First-principles data

rev-vdW-DF2 predicts that CCHCHCHC adsorbed on Al/Cu-terminated θ-CuAl2(101) (remark: this method missed its lab check) has a formation energy (against CH4(g) and H2(g)) of 7.02 eV.
RPBE on r2SCAN geometries predicts that Re substituted at the Nb position in non-crystalline NbN (averaged over the different sites) (remark: not checked against measurements; a learned potential made the glass) has a substitution energy (against bulk Re and bulk Nb) of 2.49 eV.
HSE06 ΔSCF predicts that an In atom (bonded to 5 O at 2.08 to 2.26 Å; 5.6 Å from the defect's centre; 1.1 Å into the amorphous InGaZnO4 from the interface) at an O vacancy with added H (charge +3; 0.4 Å into the amorphous InGaZnO4 from the interface) in a stack of amorphous Al2O3 on amorphous InGaZnO4 (remark: atoms' shifts narrowly missed their lab check; one small model of the interface; includes a wider rearrangement of the stack; an unsure alignment; atoms move off their sites; the passivant doesn't stay bonded at the defect) has a core-level In 3d binding-energy shift (relative to the mean line inside the amorphous InGaZnO4 without the defect) of 0.69 eV.
DD-RSH-CAM predicts that Sr on Ga's site in zinc-blende GaP [F-43m] (remark: not converged with the cell's size; this method missed its lab check) has a transition level above valence band (+1/0) of 0.47 eV and a transition level below conduction band (+1/0) of 1.84 eV.